First-principles data

La3Au5Si2 in C2/m, no spin by DFT-r2SCAN => formation energy per atom -0.82 eV per atom
Fe₂NbIn in P3m1 by r²SCAN+rVV10 => formation energy per atom 0.17 eV per atom
NaMoRe2O6 in P-1, no spin by DFT-r2SCAN => formation energy per atom -1.79 eV per atom
aluminum orthophosphate (AlPO₄) in P2 by DFT-r2SCAN => formation energy per atom -2.65 eV per atom [measured: AlPO4 (phase not stated): formation enthalpy -1733.8 kJ/mol (single crystal, 298 K)]
GeWTe₃ in P1̄ by r²SCAN+rVV10 => formation energy per atom -0.08 eV per atom
GaCrMoTe₄ in R3m by r²SCAN+rVV10 => formation energy per atom -0.31 eV per atom
In2TaO5 in C2/c by DFT-r2SCAN => formation energy per atom -2.26 eV per atom
SrCaAgF₅ in R3̄m by DFT-r2SCAN => formation energy per atom -3.43 eV per atom
CuGe₂Sb₂ in R3̄m by r²SCAN+rVV10 => formation energy per atom 0.05 eV per atom
ZnFeInO₄ in P2₁/m by r²SCAN+U => formation energy per atom -1.78 eV per atom
Bi₂CoTe₅ in P3̄ by r²SCAN+rVV10 => formation energy per atom -0.19 eV per atom
LiAg₃Se₂ in P3̄m1 by r²SCAN+D4 => formation energy per atom -0.37 eV per atom
Y3HfPt4PbBi3 in P-43m by DFT-r2SCAN => formation energy per atom -1.06 eV per atom
InNbO₃ in P2₁/c by DFT-r2SCAN => formation energy per atom -2.33 eV per atom
Li₁₆CuTi₅Nb₂Si₈O₃₉(O₂) in P1 by DFT-r2SCAN => formation energy per atom -2.70 eV per atom
bismuth trioxide (Bi₂O₃) in C2/c by DFT-r2SCAN => formation energy per atom -1.24 eV per atom [measured: Bi2O3 (P21/c): formation enthalpy -577 kJ/mol (298 K)]